We ran PET-OMAD-S (machine-learned potential) on Mo2Hf4BN [No. 164] (at 4 GPa) and found that its volume is 15.3 Å³ per atom.
We ran r²SCAN on Fe2Ni [I4/mmm] (started as I4/mmm) and found that its volume is 11.4 Å³ per atom.
We ran PET-OMat-S (machine-learned potential) on Cd2Ge [No. 225] and found that its volume is 24.1 Å³ per atom.
We ran Stillinger-Weber (force field) on Zn6S5Se [P3m1] (-1.5% biaxial strain in the (0001) plane) and found that its volume is 20.0 Å³ per atom.